Simulation summary

clean, dimerized Si<sub>0.5</sub>Ge<sub>0.5</sub>(100) with p(2x2) dimer buckling, surface Si atom (bonded to 3 Ge, and to Cl of the adsorbate; 0.5 Å below the adsorbate-free surface's top heavy atom) beside reacted SiH2Cl2 (split into ClH2Si (on Ge) and Cl (on Si)), coverage 0.82 per nm² | r²SCAN on r²SCAN+rVV10 geometries (remark: one random arrangement of the alloy; other products may be lower) | Bader atomic charge q(Si) in the electronic ground state: 0.92 e | Bader charge on Si in the core-hole state, including the charge of the hole: 0.11 e
OH-terminated m-ZrO<sub>2</sub>(001) (7.5 bridging OH nm⁻²), Si atom (in C3H9Si; bonded to 3 C, and to O of the surface) of reacted SiMe3Cl (split into C3H9Si (on O) and Cl (on Zr)), coverage 0.93 per nm² | r²SCAN on r²SCAN+rVV10 geometries (remark: other products may be lower) | Bader atomic charge q(Si) in the electronic ground state: 2.88 e | Bader charge on Si in the core-hole state, including the charge of the hole: 2.11 e | change in adsorbate Bader electron population from the ground state to the core-hole state (overestimates electron transfer): 0.27